{"compound": "β-silicon nitride", "space_group": "No. 176", "system": "Er_Si, in the q = -1 charge state", "method": "GGA-PBEsol", "remark": "its small supercell probably lowers the symmetry", "d(Er–N) for the 3 closest N atoms [Å]": 2.08, "k_stretch(Er–N) for the 3 nearest N atoms [eV/Å²]": 15.7, "distance between Er and its 4th closest N neighbour [Å]": 2.10, "Er–N stretching force constant for the 4th nearest N atom [eV/Å²]": 13.9}